Within transition-state theory on RPBE//r2SCAN+rVV10, the etch step (*O)3ZrF + H2O(g) → (*O)2ZrF(OH)···*OH (H2O adding across the Zr-O back bond; Zr in place of the reacting Si atom) on low-cristobalite SiO2(101) carrying 4.9 single silanol (≡Si–OH) sites per nm² (1.63 nm² cell) (remark: r2SCAN+rVV10 missed its lab check on barriers) is found to have a log10 of the rate of passage through the TS in s⁻¹ per free site from the gas-phase reactant at 1 Torr and 250 °C of -0.8, a log10 of the rate of passage through the TS in s⁻¹ per free site from the gas-phase reactant at 1 Torr and 600 °C of 0.5, a log₁₀ of the surface reaction rate constant k (s⁻¹) from the adsorbed state at 25 °C of 1.3, a log₁₀ of the surface reaction rate constant k (s⁻¹) from the adsorbed state at 250 °C of 6.3 and a log₁₀ of the surface reaction rate constant k (s⁻¹) from the adsorbed state at 600 °C of 9.0.